Q: What does RPBE//rev-vdW-DF2 give for F* on Si-terminated tetragonal MoSi2(112) with additional Si preadsorbed at a coverage of 16.9 nm⁻² (supercell area of 1.24 nm²) (remark: the same calculation in rev-vdW-DF2 missed its lab check on clean surfaces; the surface itself rearranges; the layer rearranges into a lower form than its reference; the layer has a lower arrangement that the search missed)?
A: The adsorption energy (negative if bound) is -5.25 eV and the change in adsorption energy from the clean surface (positive if weaker) is -0.03 eV.

Task: estimate the r2SCAN+rVV10//rev-vdW-DF2 result for the reaction cyclo[CH2CH2CH2CH2CH]* → cyclo[CH2CH2CH2CHCH]* + H* on N-terminated ε-TaN(10-11) (remark: not checked against measurements).
Answer: reaction energy (each species adsorbed separately) -0.84 eV

Task: estimate the LAK ΔSCF on r2SCAN geometries result for an O atom (bonded to 3 Hf at 1.99 to 2.15 Å; 4.1 Å into the amorphous HfO2 from the electrode's outer plane) in a stack of amorphous HfO2 between TiN(001) electrodes with 5.2 more O per nm² (remark: atoms' shifts narrowly missed their lab check; one small model of the interface; the stack has a lower, rebuilt form; the oxide's binding energies are probably too high).
Answer: core-level O 1s binding energy (from the Fermi level, calibrated to one measured line) 529.58 eV

Task: estimate the harmonic transition-state theory on optB88-vdW//rev-vdW-DF2 result for the reaction SiCl3F* → SiCl2F* + Cl* on Co/Si-terminated CoSi(100) (remark: the same calculation in rev-vdW-DF2 missed its lab check on barriers; DFT didn't follow the whole path).
Answer: log10 of the forward rate constant in s⁻¹ (200 °C) 8.4, log10 of the forward rate constant in s⁻¹ (300 °C) 9.1, log10 of the forward rate constant in s⁻¹ (400 °C) 9.5, log10 of the backward rate constant in s⁻¹ (300 °C, per site at unit coverages) -0.6 and log10 of the reaction probability per collision from the gas (300 °C) -1.9

Q: What does DD-r2SCAN give for B on a lattice site next to B on a lattice site in cubic diamond (C) (lowest formation energy configuration for each q)?
A: The relaxation volume (charge -1, Fermi level at the valence band top) is 3.9 Å³, the relaxation volume (charge -1, Fermi level at the conduction band bottom) is 3.0 Å³, the slope of the formation energy with tensile biaxial strain in the (001) plane (charge -1, Fermi level at the valence band top) is -203 meV/%, the slope of the formation energy with tensile strain under uniaxial stress along [110] (charge -1, Fermi level at the valence band top, minimum over orientations) is -122 meV/% and the slope of the formation energy with tensile strain under uniaxial stress along [110] (charge -1, Fermi level at the valence band top, maximum over orientations) is -79 meV/%.

Task: estimate the RPBE + a wind-force scattering model result for the migration of a lattice Ni atom into a neighboring V_Ni site in trigonal Al3 Ni2 (P-3m1, no. 164) (2.72 Å hop along (0.33, 0.67, -0.29) in fractional coordinates) (remark: the same calculation in r2SCAN missed its lab check; its sign is often wrong in transition metals).
Answer: electron-wind coefficient K, the wind's effective charge times the resistivity (negative if pushed along the electron flow) (current along the jump) -344 μΩ cm

Task: estimate the r2SCAN result for interstitial O in amorphous InGaZnO4 of low density (5.24 g/cm³) (at a site where it rests at charge 0 as a peroxide ion, with O bonded to In at 2.15 Å, In at 2.43 Å, and O bonded to In at 2.15 Å, In at 2.23 Å) (remark: a learned potential made the glass; not checked against measurements, and a related check on crystals missed; the RPA puts such levels lower in energy; one site in one model; includes a lasting rearrangement of the glass).
Answer: transition level below conduction band (0/-2) 0.96 eV

Task: estimate the ωB97M-V//r2SCAN+rVV10 result for B(NMe2)3 adsorbed on α-cristobalite SiO2(101) with 4.9 single silanols per nm² (associative (non-dissociative) adsorption at 0.61 nm⁻²) (remark: the same calculation in r2SCAN+rVV10 missed its lab check).
Answer: adsorption energy (negative if bound) -0.84 eV

Q: What does PBEsol (partly with r2SCAN force constants) + T-matrix and Boltzmann transport give for Sb-site C in Ga1 Sb1 (charge state -1, free-carrier scattering neglected, defect concentration 1 × 10²⁰ cm⁻³) (remark: the same calculation in r2SCAN missed its lab check on dopants that give free carriers; the host's gap nearly or wholly closes in this functional)?
A: The mean phonon-defect scattering rate from the mass change alone (0.5 THz) is 0.052 ns⁻¹, the mean phonon-defect scattering rate from the mass change alone (1 THz) is 0.94 ns⁻¹, the mean phonon-defect scattering rate from the mass change alone (1.5 THz) is 8.7 ns⁻¹, the mean phonon-defect scattering rate from the mass change alone (2 THz) is 33 ns⁻¹ and the mean phonon-defect scattering rate from the mass change alone (3 THz) is 17 ns⁻¹.

Q: What does ωB97X-D3(BJ) give for gaseous Te(vinyl)Cl (name: chloro(vinyl)tellurium)?
A: The Te-C distance (center to ligand) is 2.080 Å, the Te-Cl distance is 2.320 Å and the C-Te-Cl angle is 97 degrees.

Q: What does HSE06 on r2SCAN geometries give for an O atom (bonded to 2 Ga and 1 Zn at 1.83 to 2.16 Å) in a-GaZnO (Ga:Zn = 2:1) (quenched, defect-free, sample ID 1) (remark: such values missed their lab check; a learned potential made the glass)?
A: The quadrupole coupling C_Q of ¹⁷O is 3.88 MHz.

Q: What does HSE06 give for (O2)_i in amorphous In–Ga–Zn–O (In:Ga:Zn = 1:3:2) (relative to O2 in the gas phase, Fermi level at the CBM, averaged over positions next to voids) (remark: a learned potential made the glass; not checked against measurements, and a related check on crystals missed; without dispersion)?
A: The formation energy (charge 0) is 1.08 eV, the formation energy (charge -1) is 0.30 eV and the formation energy (charge -2) is -0.36 eV.

Q: What does optB88-vdW//rev-vdW-DF2 give for MoN* dissociation to Mo* and N* on the Mo(111) surface (remark: the same calculation in rev-vdW-DF2 missed its lab check)?
A: The activation barrier from the adsorbed reactant is 0.78 eV.

Q: What does PBE0-D3(BJ) on r2SCAN+rVV10 geometries give for one CO molecule in amorphous carbon-doped silicon oxide (SiCOH) with a methyl/Si molar ratio of one third (represented by Si30C10O55H30) (remark: not checked against measurements; the glass is a bond-switching model; in some cells the gas only turns or shifts at the saddle, or the top is approximate, as no saddle converged, or a lower path may be missing)?
A: The barrier to permeation (highest point of the easiest path through the glass, relative to the free gas, median over 5 cells) is 0.45 eV.

Q: What does r2SCAN give for Zr-site Sb in monoclinic Hf1 O4 Zr1 (P2_1, no. 4) (chemically ordered alloy)?
A: The Bader charge of the Sb atom (defect charge +1) is 3.04 e and the Bader charge of the Sb atom (defect charge -1) is 2.07 e.

Q: What does B3LYP-D4/C-PCM give for the aqueous cleavage of the Si-O bond of SiF3-OSi(CH3)3 (a cluster model of a silylated oxide or low-k film) by F⁻ (3 further explicit waters, etchant at 1 mol/L, associative path) (remark: this method missed its lab check)?
A: The Gibbs energy rise at 25 °C (between the two points that set ωB97M-V's barrier) is 42.6 kJ/mol.

Task: estimate the r2SCAN+rVV10//rev-vdW-DF2 result for the reaction CC(O)O* → CO2* + C* on Rh(211) (remark: the same calculation in rev-vdW-DF2 missed its lab check; the slab's lower magnetic state isn't used).
Answer: activation barrier from the adsorbed reactant 0.93 eV

Q: What does transition-state theory on optB88-vdW//r2SCAN+rVV10 give for the reaction HfCl4 → HfCl3* + Cl* at a full inhibitor layer of aniline (bound by aniline + OH* → C6H6N* + H2O; 3.6 per nm²), less one molecule per cell, on native cobalt oxide, modelled as wurtzite CoO(0001) with 5.7 bridging OH/nm² (10 Pa gas pressure, 1.40 nm² cell) (remark: not checked against measurements; the product can fall back, so it assumes a further step that takes 1 s; this method nearly closes the oxide's gap; with estimated vibrations)?
A: The log10 of the net rate per site in s⁻¹, ignoring competing reactions (150 °C) is -0.3, the log10 of the net rate per site in s⁻¹, ignoring competing reactions (250 °C) is 0.0 and the log10 of the net rate per site in s⁻¹, ignoring competing reactions (350 °C) is 0.2.

Q: What does harmonic transition-state theory on RPBE//rev-vdW-DF2 give for the elementary step CH3CC* + * → CH3C* + C* on Ru(0001)?
A: The log10 of the forward rate constant in s⁻¹ (200 °C) is 3.0, the log10 of the forward rate constant in s⁻¹ (300 °C) is 4.7, the log10 of the forward rate constant in s⁻¹ (400 °C) is 5.9 and the log10 of the backward rate constant in s⁻¹ (300 °C, per site at unit coverages) is 1.8.

Task: estimate the PBEsol on HSE06 geometries result for a vacancy of Al next to interstitial H in α-Al2O3 (R-3c) (charge 0, spin 1, about C1 symmetry, nucleus: Al with 6 O at 1.82 to 1.99 Å, 4.91 Å from the atom with the most spin) (remark: the ground state is unsure).
Answer: quadrupole coupling eQVzz/h of ²⁷Al 3.27 MHz and net spin on the atom (in its Voronoi cell) -0.003 electrons

Task: estimate the PBEsol result for hexagonal C1 Si1 (P6_3mc, no. 186) (4H structure, tensile strain applied along [10-10], other strain components free to relax).
Answer: true tensile stress (at 15% tensile strain) 50.7 GPa, true tensile stress (at 17.5% tensile strain) 52.9 GPa, true tensile stress (at 20% tensile strain) 52.0 GPa and true tensile stress (at 22.5% tensile strain) 44.8 GPa

Task: estimate the r2SCAN result for a Ga atom (bonded to 5 O; 3.39 Å from the defect) at interstitial H (charge -1; as a hydroxyl; nearest metals In at 2.6 Å, In at 2.8 Å, Ga at 2.9 Å, Ga at 3.0 Å and Ga at 3.4 Å) in a-InGaO (In:Ga = 1:2) (remark: such values missed their lab check; a learned potential made the glass; metals trap two of the electrons, and in HSE06 such forms are almost never as stable as charge +1; the sign means little, as η is near 1).
Answer: quadrupole coupling C_Q of ⁷¹Ga 13.1 MHz and field-gradient asymmetry η 0.94

Q: What does LAK give for hexagonal Pt1 Sb1 Sr1 (P-6m2, no. 187) (r2SCAN lattice parameters and atomic positions) (remark: without dispersion, so weakly bound layers or chains may lie too far apart)?
A: The product ρλ of resistivity and mean free path (constant mean free path, along a) is 13.6 ×10⁻¹⁶ Ω m², the product ρλ of resistivity and mean free path (constant mean free path, along c) is 28.1 ×10⁻¹⁶ Ω m² and the product ρλ of resistivity and mean free path (constant mean free path, from the conductivity's mean over directions) is 16.4 ×10⁻¹⁶ Ω m².

Q: What does ωB97M-V//ωB97X-D3(BJ) give for the reactant complex of the gas-phase protolysis RhCl3 + N2H4 → Rh(NH2NH)Cl2 + HCl (singlet) (remark: not checked against measurements; a ground state's spin is unsure)?
A: The enthalpy at 298 K relative to the separated reactants is -190.7 kJ/mol.